| Compound | Space group | System | Functional | Remark | Result |
|---|---|---|---|---|---|
| diamond cubic Si | - | N_{Si}-Nᵢ pair, charge 0, C2 symmetry, local vibrational mode: the 4th highest of 4, shared by the defect's N and N | r2SCAN | - | ¹⁴N → ¹⁵N isotope shift of the harmonic frequency with both defect N atoms substituted -18.8 1/cm; Δω_harm (²⁸Si→³⁰Si, one Si at 1.77 Å from defect N) -2.6 1/cm |
| alpha-GeTe | R3m | Mo on Ge's site, with the pure elements as reservoirs | HSE06 | a hybrid suits this metal reservoir poorly; not checked against measurements | energy of defect formation with the Fermi level at the gap centre 0.86 eV; thermodynamically stable charge state at EF = E_VBM + Eg/2 1 e; formation energy (charge +1, Fermi level at VBM) 0.50 eV; formation energy (charge 0, Fermi level at VBM) 1.03 eV |
| bare (010) surface of NiSi (space group Pnma, b < a and b < c) | - | surface Ni atom (bonded to 5 Si, and to I of the adsorbate; level with the adsorbate-free surface's top heavy atom) beside reacted SiH2I2 (split into SiH2 (on Ni and Si), I (on Ni) and I (on Si)), adsorbed at a surface density of 0.89 × 10¹⁴ per cm² | PBEsol ΔSCF on r2SCAN+rVV10 geometries | its lab check passed, but had no case like this; the thin slab distorts; the surface is metastable, as it has a lower form; other products may be lower | Ni 2p3/2 relative binding energy (substrate line set to zero) -1.00 eV |
| H_i defect in amorphous In-Ga-Zn oxide, cation ratio In:Ga:Zn = 1:1:2 | - | number of atoms: 162, sample index: 1 | HISS + transition-state theory with r2SCAN prefactors | a learned potential made the glass; the activation energy is too high, to judge by measurements | log10 D (cm²/s) at 100 °C, q = +1 -18.2; log10 D (cm²/s) at 200 °C, q = +1 -14.6; log10 D (cm²/s) at 300 °C, q = +1 -12.4; log10 D (cm²/s) at 400 °C, q = +1 -10.8 |
| the reaction CH3C(CH3)CH3* → CH3C(CH2)CH3* + H* on Ru(0001) | - | - | rev-vdW-DF2 | not checked against measurements | reaction energy with each species adsorbed separately -0.81 eV |
| gaseous SiS2 | - | name: silicon disulfide | PBE0-D3(BJ)//ωB97X-D3(BJ) | - | vertical IE 10.19 eV; adiabatic ionization energy 10.14 eV |
| gas-phase ion-pair formation e⁻ + FeCp(CO)2 → FeCp(CO)⁻ + CO⁺ + e⁻ | - | - | ωB97M-V//ωB97X-D3(BJ) | not checked against measurements; spin-contaminated | thermodynamic threshold energy at 0 K 14.83 eV |
| one C solute atom at a substitutional site 1.7 Å under the FM Ni(100) surface | - | C moves off-site on relaxation | BEEF-vdW on rescaled rev-vdW-DF2 geometries | the same calculation in rev-vdW-DF2 missed its lab check on pure metals | reaction energy for replacing one Ni with C, consuming CH₄(g) and forming 2 H₂(g) and ferromagnetic Ni(s) 2.10 eV; seg. energy (ref. like site at depth 5.2 Å, negative favors this site) -1.11 eV |
| amorphous InGaZnO₄ quenched at 3 K/ps | - | O atom (bonded to 3 In; 3.60 Å from the defect) at interstitial H (charge -1; as a hydroxyl; nearest metals Ga at 2.4 Å, In at 2.7 Å, Ga at 2.7 Å, In at 2.9 Å and Ga at 3.2 Å) | LAK on r2SCAN geometries | such values missed their lab check; a learned potential made the glass; it may ionize in a larger cell; metals trap two of the electrons, and in HSE06 such forms are almost never as stable as charge +1 | ¹⁷O quadrupole coupling constant (C_Q) 4.72 MHz |
| dissociation step *N₂ → 2 *N on the (110) facet of IrAl terminated by both Al and Ir | - | - | harmonic transition-state theory on r2SCAN+rVV10//rev-vdW-DF2 | the same calculation in rev-vdW-DF2 missed its lab check on barriers; a much lower path may exist | log10(k1/s⁻¹), forward step, T = 200 °C -20.0; log10(k1/s⁻¹), forward step, T = 300 °C -14.5; log10(k1/s⁻¹), forward step, T = 400 °C -10.6; 300 °C reverse rate constant per site at unit coverages, log10(k/s⁻¹) -8.5; log10 of the reaction probability per gas-surface collision at 300 °C -24.2 |
| amorphous In-Zn mixed oxide with a molar In-to-Zn ratio of 1:2 | - | In atom (neighbours O at 2.08, 2.08, 2.13, 2.13 and 2.18 Å; nearest metal Zn at 2.98 Å; 3.24 Å from the defect) at interstitial H (charge 0; as H on metal; nearest metals Zn at 1.8 Å, Zn at 1.8 Å, Zn at 1.9 Å, Zn at 2.8 Å and In at 3.2 Å) | HSE06 on r2SCAN geometries | a learned potential made the glass; this form is never the stable one in HSE06 | integrated s spin density within the atom's PAW sphere -0.001 electrons; spin-up minus spin-down p occupancy of the atom's PAW sphere -0.002 electrons; on-site d spin population (PAW sphere) 0.001 electrons |
| niobium-doped R3m InGaZnO₄ with a dopant concentration of 1.4×10²¹ cm⁻³ (11.1% of the indium sites) | - | layered Ga/Zn ordering, periodically repeated neutral impurities of Cs symmetry, r2SCAN lattice of the pure host crystal, spin-orbit coupling not included | r2SCAN | not checked against measurements; another form is close in energy, and other methods may prefer it | Fermi level position with respect to the conduction band edge (EF − Ec) 1.264 eV |
| Ir_4 on the (101) surface of α-cristobalite SiO₂ bearing 4.9 F atoms per nm² | - | lowest-lying isomer found, unreacted with the support | r2SCAN+rVV10 | this method missed its lab check; rests on an intact structure that is metastable against reacting with the surface | E_form per atom (vs. bulk metal) 3.96 eV; cluster binding energy per atom with respect to atoms in vacuum (> 0 if bound) 3.62 eV; dissociation energy into adsorbed 2-atom and 2-atom clusters 4.34 eV |
| 4H-SiC | - | Cl_{C}-Oᵢ pair, 4H polytype, charge +1, on the C site with 4 Si at 1.89 Å, atom: Cl with 2 Si at 2.04 to 2.10 Å and 1 O at 2.23 Å, part of the defect | HSE06 ΔSCF on r2SCAN geometries | such values missed their lab check, which had only other elements | ΔEB(Cl 2p) relative to Cl_C (q = +3) -2.59 eV |
| the reaction Al(CH3)2* + TiI4* → Al(CH3)2I* + TiI3* on Al-terminated Al3Ti(110) | - | - | harmonic transition-state theory on optB88-vdW//rev-vdW-DF2 | the same calculation in rev-vdW-DF2 missed its lab check on barriers; an adsorbate has partly split; the saddle is only one stage's, and another may be higher; DFT didn't follow the whole path; further bonds break past the saddle | 300 °C reverse rate constant per site at unit coverages, log10(k/s⁻¹) 10.1 |
| La4CoCd | F-43m | - | r2SCAN | - | lattice parameter along the a axis 14.069 Å |
| electron-induced dipolar dissociation of gaseous MoOClBr into Cl⁻ and MoOBr⁺ | - | - | PBE0-D3(BJ)//ωB97X-D3(BJ) | not checked against measurements | thermodynamic threshold energy at 0 K 9.08 eV |
| a 5-atom Rh cluster on bare RuAl(110) | - | lowest form found, unreacted with the surface | r2SCAN+rVV10 | this method missed its lab check; a larger cell may hold a lower, longer shape; the program warned about an electronic state; the slab's magnetism may be an artefact | −E_form per atom of the adsorbed cluster, relative to isolated adatoms (positive = stable) 0.41 eV; detachment energy of one atom to an isolated adatom 0.63 eV; E_form per atom (vs. bulk metal) 0.56 eV; cluster binding energy per atom with respect to atoms in vacuum (> 0 if bound) 5.23 eV; dissociation energy into adsorbed 3-atom and 2-atom clusters 0.47 eV |
| amorphous Si₂N₂O (1.7 NH₂/nm², 3.4 OH/nm², 3.4 NH/nm²) | - | reaction Ru(tmm)(CO)3 → RuC7H6O3* (in which the surface's Si-N bond parts; Ru(tmm)(CO)3 = tricarbonyl(trimethylenemethane)ruthenium), 1.18 nm² supercell, gas pressure 10 Pa | transition-state theory on HSE06-D3(BJ)//r2SCAN+rVV10 | r2SCAN+rVV10 missed its lab check on sticking probabilities; its edge-sharing tetrahedra may be unusually reactive; one patch of a glass that a learned potential made; the slab has a lower form; with estimated vibrations | log10 of the rate constant from the adsorbed state in s⁻¹ at 250 °C -8.6 |
| vacuum-separated HfO₂ (1̄11) slab containing 6 cation layers and constructed from the monoclinic structure (space group P21/c) | - | 2×1 cell, bare, doped with 2 Al for Hf and 1 O vacancy per 87 Å² cell, dopants in the second cation layer | r2SCAN+rVV10 | not checked against measurements; the k-mesh can miss a band edge | ionization energy of the surface near the dopants 6.60 eV; IP (far surface) 6.85 eV; electron affinity of the surface near the dopants 2.41 eV; E_vac − E_CBM at the far surface 2.66 eV; calculated band gap (counting any surface states) 4.19 eV |
| non-crystalline Al₂O₃ with 7.2 surface OH groups per square nanometer | - | reaction Si(nPr)Cl3 → Si(nPr)Cl2* + Cl* (Si(nPr)Cl3 = trichloro(propyl)silane), 1.11 nm² supercell | r2SCAN+rVV10 | this method missed its lab check on barriers; one patch of a glass that a learned potential made; the slab has a lower form | transition-state energy relative to the separated reactants -0.04 eV |
| second intermediate for Si-N bond breaking in wet etching of silicon nitride by aqueous HF₂⁻ (cluster model SiH(OH)₂-NHSiH₃) | - | 3 further explicit waters, etchant at 1 mol/L, associative path; at this point: adduct | ωB97M-V/SMD//B3LYP-D4 | - | Si–N(leaving group) Wiberg bond index 0.38; net atomic charge of the silicon centre from intrinsic atomic orbitals 1.66 e; leaving-nitrogen IAO charge -0.95 e; Si-F Wiberg bond order (new bond) 0.50 |
| CH₃CH₂CH₂CH* → CH₃CH₂CH₂C* + H* on the Al-terminated θ-CuAl₂(001) surface | - | - | optB88-vdW//rev-vdW-DF2 | not checked against measurements | reaction energy with each species adsorbed separately 0.30 eV |
| Cl substituting for Si at the coincidence interface of B20 CoSi(001) with bcc Ta(110) | - | 1 solute per 1.15 nm², 6:15 surface unit cell match, twist angle 1°, Ta strain 2.7% and -3.2% | r2SCAN | not checked against measurements; an idealized interface, with no sites tried inside the Ta; the host has moments that may be an artifact; the interface was relaxed in a higher electronic state; the conductor would break within itself first | free-surface segregation energy from a substitutional site in bulk CoSi (negative if bound), solute on the CoSi fracture surface -5.32 eV |